Simulation summary

Crystal & Symmetry & System & Method & Remark & Result & lab value \\
\hline
MoGaO$_{3}$ & C2/c & (001) surface, 7.8 Å thick & r2SCAN+D3(BJ)-ATM & not the ground state; doubtful: it includes the strain energy of another functional's geometry & surface energy per unit area 1.25 J/m² & - \\
HfTa5W6 & Immm & (001) surface, 20.5 Å film & r2SCAN+SOC & - & electron work function 4.91 eV & - \\
HfPd$_{8}$Al$_{2}$ & Immm & (001) surface, 12.2 Å thick & HISS & - & near-Fermi-level density of states (DOS, window half-width ≈ 0.2 eV) 0.233 states/eV per atom & - \\
Sc5AsSe5 & C2/m & (100) surface, 11.4 Å film & r2SCAN+D3(BJ)-ATM+SOC & doubtful: it includes the strain energy of another functional's geometry & surface energy per unit area 1.48 J/m² & - \\
Ba$_{2}$CN$_{2}$I$_{2}$ & C2/m & neutral I-on-C antisite defect (IC), periodic cell with 28 atoms & r²SCAN & - & total spin moment per cell 1 Bohr magnetons; maximum spin magnetic moment on a single atom 0.314 Bohr magnetons & - \\
Cs$_{2}$HfCl$_{4}$Br$_{2}$ & C2/m & - & PBEsol & - & compression modulus 12 GPa & - \\
Sr$_{2}$Cu & I4/mcm & (101) surface, 12.9 Å thick & rev-vdW-DF2 & doubtful: it includes the strain energy of another functional's geometry & surface energy per unit area 0.47 J/m² & - \\
BaAs$_{2}$P & C2/m & (001) surface, 13.5 Å thick & PBEsol & - & electron affinity (EA) 3.37 eV & - \\
TiCoAl$_{2}$ & R-3m & (11-20) surface, 5.5 Å thick & PBEsol & - & net spin moment 0.24 μB per atom & - \\
ZrSn$_{4}$S$_{10}$ & - & P incorporated on the S sublattice (PS) (site 2 of 5) in a sheet, 1 out of 20 & TM & doubtful & electron affinity (EA) 5.94 eV & - \\
Fe2CoPt3 & P2/m & (110) surface, 9.2 Å film & HISS & - & electron work function 4.63 eV & - \\
Cd$_{3}$Zn$_{2}$SeTe$_{4}$ & I-4m2 & - & Stillinger-Weber (force field) & - & Hill shear modulus 22.55 GPa; E$_{Hill}$ 58.92 GPa; c$_{11}$ 81.45 GPa; c$_{12}$ 30.44 GPa; c$_{13}$ 39.60 GPa; c$_{33}$ 74.12 GPa & - \\
Mg2ZnS2Se & Cmc21 & (100) surface, 17.9 Å film & HSE06 & - & calculated energy band gap 3.81 eV & - \\
Ga$_{2}$Al$_{4}$P$_{3}$Sb$_{3}$ & P-4m2 & neutral vacant Al site (VAl) (site 2 of 2), 24-atom supercell, elemental reference states & LDA & doubtful: it includes the strain energy of another functional's geometry & defect formation enthalpy ΔH$_{f}$ 3.16 eV & - \\
InAl$_{3}$AsSb$_{3}$ & P1 & S incorporated on the As sublattice (SAs), 1 out of 4 & PBEsol & - & energy of substitution 0.10 eV & - \\
SrCaTe4 & P4/nbm & neutral Ca-on-Te antisite, 24-atom cell, from the pure elements & r²SCAN & - & defect formation enthalpy ΔH$_{f}$ -0.71 eV & - \\
BaCaZnS$_{3}$ & Cmcm & neutral Ca interstitial (Ca$_\text{i}$), periodic cell with 36 atoms & rMS-RPBEl & doubtful & total spin moment per cell 0.253 Bohr magnetons; maximum spin magnetic moment on a single atom 0.022 Bohr magnetons & - \\
Sc$_{3}$InBi$_{2}$O$_{4}$ & Amm2 & - & PBEsol & - & near-Fermi-level density of states (DOS, window half-width ≈ 0.4 eV) 0.155 states/eV per atom; Hill shear modulus 27.69 GPa; E$_{Hill}$ 73.33 GPa; highest Gamma-point phonon wavenumber of the calculated cell 666.9 cm^-1; isotropic Poisson ratio (VRH) 0.324; v$_{L}$ (polycrystal) 3.912 km s⁻¹ & - \\
ScZn$_{2}$SbO$_{6}$ & R3 & neutral vacant Sb site (VSb), periodic cell with 40 atoms & PBEsol & - & total spin moment per cell 5 Bohr magnetons; maximum spin magnetic moment on a single atom 0.442 Bohr magnetons & - \\
CaIrIn$_{2}$ & Cmcm & (010) surface, 10.4 Å thick & r²SCAN & - & avg. NN distance r$_{NN}$ 2.818 Å; slab thickness d between the centres of the outermost atoms 8.803 Å; separation of the closest pair of atoms 2.720 Å & - \\
Y$_{6}$PdBi$_{2}$ & P-62m & (10-10) surface, 7.2 Å thick & HSE12s & - & electron work function 3.05 eV & - \\
PdCu3N & Pm-3m & As substituting for N, 1 in 7 & r²SCAN & - & energy of substitution 1.05 eV & - \\
6R-TaS$_{2}$ & - & Mg incorporated on the Ta sublattice (MgTa) (site 1 of 2), 1 out of 8 & r2SCAN+rVV10 & - & near-Fermi-level density of states (DOS, window half-width ≈ 0.4 eV) 0.377 states/eV per atom & - \\
Cu$_{2}$La$_{2}$O$_{2}$SSe & P4mm & - & PBEsol & - & average electron effective mass 0.59 m_0 & - \\
KBO$_{2}$ & R-3c & Sn incorporated on the B sublattice (SnB), 1 out of 12 & PBEsol & - & energy of substitution 5.25 eV & - \\
Sc$_{6}$Ru$_{3}$Ir$_{2}$ & Immm & - & HSE06 & - & near-Fermi-level density of states (DOS, window half-width ≈ 0.4 eV) 0.432 states/eV per atom; mixing energy relative to Sc$_{6}$Ir$_{5}$ and Sc$_{6}$Ru$_{5}$ in the Immm structure 6.041 meV per atom & - \\
NbMoSi & Pnma & (001) surface, 8.0 Å thick & vdW-DF-cx & - & calculated energy band gap 0.00 eV & - \\
hexagonal PdTe & - & - & PET-OMat-S (machine-learned potential) & - & formation energy -0.37 eV/atom & formation enthalpy -9 kcal/mol (298 K) \\
MgCd$_{2}$ZnSe$_{4}$ & P3m1 & - & r2SCAN+D3(BJ) & - & average electron effective mass 0.14 m_0 & - \\
CsInVCl$_{6}$ & P312 & (11-20) surface, 9.8 Å thick & PBEsol & not the ground state; doubtful: the cells may differ in a second way, such as a distortion that only some of them made, so their differences needn't come from the stated change & maximum spin magnetic moment on a single atom 2.142 Bohr magnetons & - \\
RuNiCu$_{2}$ & R3m & (11-20) surface, 3.9 Å thick & HSE06 & doubtful: it includes the strain energy of another functional's geometry & surface energy per unit area 1.62 J/m² & - \\
V$_{5}$Pt$_{4}$Ni & P4/mmm & (101) surface, 10.5 Å thick & HSE06 & doubtful: it includes the strain energy of another functional's geometry & surface energy per unit area 2.80 J/m² & - \\